We ran r²SCAN on Sr$_4$SbTe$_2$Cl (I4/mmm, #139) and found that its a is 6.601 Å, its unit cell dimension c is 13.37 Å, its crystallographic density D$_x$ is 4.348 g cm⁻³, its average nearest-neighbor distance ⟨d$_{NN}$⟩ is 3.276 Å, its shortest Sr–neighbor distance in the first coordination shell is 3.234 Å and its d$_{max}$ from Sr to its first coordination shell is 3.450 Å.

When TiSnS2Se2 (Pm) (at 2 GPa) is calculated with r2SCAN+D3(BJ), the a is 5.742 Å, the b-axis length is 3.566 Å, the unit cell dimension c is 6.353 Å, the crystallographic density D$_x$ is 4.960 g cm⁻³, the average nearest-neighbor distance ⟨d$_{NN}$⟩ is 2.502 Å and the shortest Sn–neighbor distance in the first coordination shell is 2.553 Å.

We ran r²SCAN on Ac$_2$NOBr (P3m1, #156) and found that its a is 4.241 Å, its unit cell dimension c is 7.919 Å, its crystallographic density D$_x$ is 7.591 g cm⁻³, its average nearest-neighbor distance ⟨d$_{NN}$⟩ is 2.648 Å and its mean nearest-neighbour (NN) distance of bromine for a coordination number of 18 is 3.853 Å.

When AlB$_3$N$_4$ (Cm, #8) ([100] axis strained uniaxially by +1.6%) is calculated with r2SCAN+rVV10, the a is 5.891 Å, the b-axis length is 2.592 Å, the unit cell dimension c is 9.138 Å, the crystallographic density D$_x$ is 2.796 g cm⁻³, the average nearest-neighbor distance ⟨d$_{NN}$⟩ is 1.512 Å and the shortest B–neighbor distance in the first coordination shell is 1.465 Å.

We ran r²SCAN on Si$_5$C (P$\bar{6}$m2, #187) ([1$\bar{1}$00] axis strained uniaxially by -2%) and found that its a is 3.529 Å, its unit cell dimension c is 18.12 Å, its crystallographic density D$_x$ is 2.557 g cm⁻³, its average nearest-neighbor distance ⟨d$_{NN}$⟩ is 2.117 Å, its shortest C–neighbor distance in the first coordination shell is 1.923 Å and its d$_{max}$ from C to its first coordination shell is 2.141 Å.

When Cd3ZnTe4 (Pmm2) is calculated with HSE, the a is 4.556 Å, the b-axis length is 9.134 Å, the unit cell dimension c is 6.469 Å, the crystallographic density D$_x$ is 5.631 g cm⁻³, the average nearest-neighbor distance ⟨d$_{NN}$⟩ is 2.754 Å and the mean nearest-neighbour (NN) distance of cadmium for a coordination number of 4 is 2.834 Å.

When K0.5Rb0.5Cl (alloy, rock salt, Fm-3m) is measured, the density is 2.434 g/cm³ (300 K, X-ray density). We ran HSE on RbKCl$_2$ (R$\bar{3}$m, #166) and found that its a is 4.595 Å, its unit cell dimension c is 22.56 Å, its crystallographic density D$_x$ is 2.361 g cm⁻³ and its average nearest-neighbor distance ⟨d$_{NN}$⟩ is 3.226 Å.

Experiment gives unstrained Al4C3 (R-3m) a = 3.33, c = 24.89 Å (X-ray diffraction). Experiment gives unstrained Al4C3 (hexagonal, R-3m) a density of 2.95 g/cm³ (298 K). We ran r²SCAN on rhombohedral Al4C3 (R-3m) (-1% biaxial strain in the (10-10) plane) and found that its a is 3.339 Å, its unit cell dimension c is 24.68 Å, its crystallographic density D$_x$ is 3.033 g cm⁻³, its average nearest-neighbor distance ⟨d$_{NN}$⟩ is 1.948 Å, its shortest C–neighbor distance in the first coordination shell is 1.899 Å and its d$_{max}$ from C to its first coordination shell is 2.178 Å.